DFT results

1. Zr3RhGa3Ge2 (space group P-62m): r2SCAN meta-GGA density of states within about 0.2 eV of the Fermi level 0.705 states/eV per atom
2. AsSeCl (space group P21/m): MACE-MPA-0+D3(BJ) (machine-learned potential) shear modulus (Hill average) 8.44 GPa, Young's modulus (Hill average) 22.27 GPa, Poisson's ratio (Hill average) 0.319
3. Cu2GaAlO4 (space group Pmma): DFT (PBEsol) static dielectric constant 10.1
4. SrVO2 (space group R-3m): r2SCAN meta-GGA (remark: not the ground state) magnetic moment 0.75 μB per atom